| Crystal | Case | Method | Average bond length for the stretching mode [angstrom] | Bond-projected interatomic force constant in Cartesian coordinates [eV/Å²] | dHB(H···O) [angstrom] |
|---|---|---|---|---|---|
| low-cristobalite SiO2(101) (single-silanol coverage: 4.9 nm⁻²) | band of the O-H stretch of weakly hydrogen-bonded OH bonded to Si (the lower in wavenumber of 2 such; 4 modes per cell) at the reacting site before the step O-H* + HfCp2Cl2 → O-Hf(C5H5)2Cl* + HCl, 1.6 nm² cell | r2SCAN+rVV10 | 0.968 | 47.1 | 2.30 |